DFT results

Y$_2$Ni$_{12}$P$_7$ (P$\bar{6}$) / r²SCAN / E$_f$: -0.81 eV/atom
Dy2Sc3S6 (C2/m) / r²SCAN (remark: 4f moments left out) / magnetization M: 0.00 μB/atom
NiZr$_{12}$Sn$_3$O$_{32}$ (Fmm2), no spin / r²SCAN / density: 6.19 g/cm3 / cohesive energy E$_c$: 6.76 eV/atom
(230)-oriented ordered Mg$_{0.25}$Zn$_{0.75}$Te surface (Pmn2$_1$) / the study of adsorption in HSE06+D4 (starting from r2SCAN+rVV10's structures) / adsorption energy of sulfur from HSE06 with the D4 dispersion correction: 0.34 eV
CsTbS$_2$ (P6$_3$/mmc) / rev-vdW-DF2 / density: 5.15 g/cm3 / E$_{hull}$ (compound itself excluded from the hull): -148 meV per atom
Ga$_2$SnTe (I$\bar{4}$2d) / DFT-LDA / volume per atom: 28.6 Å³/atom
PtS (P42/m), neutral Pt vacancy, Pt-rich / r²SCAN / defect formation energy: 2.28 eV
MgSn(BO3)2 (R-3) / HSE / magnetization M: 0.00 μB/atom